According to DFT-r2SCAN, Rb2K2RhO4 (C2/m) has a volume of 20 A^3/atom.

At the DFT-r2SCAN level, rhombohedral SrCa2Mg2Ga2 (R-3m) shows an E_f of -0.3 eV atom⁻¹.

At the DFT-r2SCAN level, Sc6AsO12 (R-3) shows an average Bader volume per Sc atom of 8.3 Å3, an average Bader volume per As atom of 6.0 Å3 and an average Bader volume per O atom of 12.6 Å3.

At the DFT-r2SCAN level, orthorhombic NdMnB4 (Pbam) shows an electric field gradient (EFG) Vzz at manganese nuclei of -4.60 ×10²¹ V/m², an EFG asymmetry (Mn) of 0.71, a magnitude of CQ(Mn) of 36.7 MHz and a max. NQR freq. (Mn) of 10.2 MHz.

At the DFT-r2SCAN level, VRhPdCu (P4mm) shows a magnitude of CQ(Cu) of 13.0 MHz and a max. NQR freq. (Cu) of 6.48 MHz.

According to r²SCAN + spin-orbit coupling, NaAuS4O14 (P21/c) has a r2SCAN Eg w/ SOC of 2.42 eV.

According to DFT-r2SCAN, V8Rh (I4/mmm) has an interband imaginary permittivity ε″ at 3 eV of 25 and an interband imaginary permittivity ε″ at 5 eV of 9.3.

According to DFT-r2SCAN, monoclinic Sc5Rh2 (C2/c) has a bare plasma frequency ωpl of 1.55 eV, an rms electron group velocity at EF of 1.35 ×10⁵ m/s, a figure of merit ρ0λ of 31.1 ×10⁻¹⁶ Ω m², a ħω_p,min of 1.31 eV, a maximum Drude plasma frequency of 1.78 eV and a best-axis ρλ of 25.3 ×10⁻¹⁶ Ω m².